Computed values

| Formula | Symmetry | Case | Functional | Remark | Density of states within about 0.2 eV of the Fermi level [states/eV per atom] |
|---|---|---|---|---|---|
| MoCrC2 | P-3m1 | (10-10) facet, 9.7 Å thick film | PBEsol | doubtful | 0.535 |